Q: What does PBE give for PtNiGe2 (Pmc21, #26)?
A: The density of states within about 0.2 eV of the Fermi level is 0.262 states/eV per atom.

Task: estimate the PBE+D3(BJ) result for the (100) Li3Mg2 surface (C2/m, #12) (21.6 Å thick layer).
Answer: density of states within about 0.2 eV of the Fermi level 0.497 states/eV per atom

Q: What does r2SCAN give for the (001) surface of YGe3 (Cmcm) (5.8 Å film)?
A: The density of states within about 0.2 eV of the Fermi level is 0.560 states/eV per atom.

Q: What does PBEsol give for the (001) S surface (Pm-3m, #221) (10.2 Å thick layer) (remark: doubtful: the cells may differ in a second way, such as a distortion that only some of them made, so their differences needn't come from the stated change)?
A: The density of states within about 0.2 eV of the Fermi level is 0.411 states/eV per atom.

Q: What does PBEsol give for Ag3Al4 (R3m, #160)?
A: The density of states within about 0.2 eV of the Fermi level is 0.307 states/eV per atom.

Q: What does r2SCAN give for the (110) In2TeSe surface (P4/mmm, #123) (15.3 Å thick layer)?
A: The density of states within about 0.2 eV of the Fermi level is 0.465 states/eV per atom.

Task: estimate the PBE+D4 result for the (11-20) LaCu2 surface (P6/mmm, #191) (8.5 Å thick layer).
Answer: density of states within about 0.2 eV of the Fermi level 0.827 states/eV per atom

Q: What does PBEsol give for the (11-20) HfNbCN surface (R3m, #160) (4.8 Å thick layer) (remark: doubtful)?
A: The density of states within about 0.2 eV of the Fermi level is 0.436 states/eV per atom.

Task: estimate the PBE result for the (0001) ScAu3 surface (P63/mmc, #194) (12.0 Å thick layer) (remark: doubtful).
Answer: density of states within about 0.2 eV of the Fermi level 0.664 states/eV per atom

Q: What does RPBE give for the (100) TiNiSi2 surface (Pmn21, #31) (9.5 Å thick layer)?
A: The density of states within about 0.2 eV of the Fermi level is 0.477 states/eV per atom.

Q: What does revPBE give for the (001) IrO2 surface (Pa-3, #205) (4.9 Å thick layer)?
A: The density of states within about 0.2 eV of the Fermi level is 0.807 states/eV per atom.

Q: What does PBEsol give for a (001) thin film of WGeSi (film thickness ca. 12 Å, Miller indices {110} referred to the underlying tetragonal lattice)?
A: The density of states within about 0.2 eV of the Fermi level is 0.631 states/eV per atom.

Task: estimate the PBEsol result for the (100) LaIrSi3 surface (I4mm, #107) (6.4 Å thick layer).
Answer: density of states within about 0.2 eV of the Fermi level 0.386 states/eV per atom

Q: What does revPBE give for Mo2Re (Fmmm, #69)?
A: The density of states within about 0.2 eV of the Fermi level is 0.876 states/eV per atom and the mean Fermi velocity is 6.544 10⁵ m/s.

Q: What does PBEsol give for the (110) alpha-Al surface (11.4 Å thick layer)?
A: The density of states within about 0.2 eV of the Fermi level is 0.463 states/eV per atom.

Q: What does PBE give for the (11-20) Y2Sc2Si3 surface (P-6m2, #187) (7.1 Å thick layer)?
A: The density of states within about 0.2 eV of the Fermi level is 0.867 states/eV per atom.

Task: estimate the PBE result for the (111) Ag surface (Fm-3m, #225) (18.7 Å thick layer).
Answer: density of states within about 0.2 eV of the Fermi level 0.276 states/eV per atom

Q: What does r2SCAN give for the (11-20) MoSiC2 surface (P63mc, #186) (6.2 Å thick layer)?
A: The density of states within about 0.2 eV of the Fermi level is 0.310 states/eV per atom.

Task: estimate the RPBE result for the (110) Hf2TaNbC4 surface (P4/mmm, #123) (11.4 Å thick layer) (remark: doubtful).
Answer: density of states within about 0.2 eV of the Fermi level 0.284 states/eV per atom

Task: estimate the LDA result for the (001) LiCoAs surface (P4/nmm, #129) (6.1 Å thick layer).
Answer: density of states within about 0.2 eV of the Fermi level 0.788 states/eV per atom

Task: estimate the r2SCAN result for the (11-20) surface of AlCu (P-6m2) (13.8 Å film).
Answer: density of states within about 0.2 eV of the Fermi level 0.233 states/eV per atom

Q: What does LDA give for a (001) film of ZrC (about 9 Å thick, with Hf for the outermost Zr)?
A: The density of states within about 0.2 eV of the Fermi level is 0.160 states/eV per atom.

Q: What does PBE give for the (100) Pd2SnGe surface (Pmn21, #31) (5.4 Å thick layer) (remark: doubtful)?
A: The density of states within about 0.2 eV of the Fermi level is 0.465 states/eV per atom.

Q: What does LDA give for TiNb2CN2 (Imm2)?
A: The density of states within about 0.2 eV of the Fermi level is 0.350 states/eV per atom.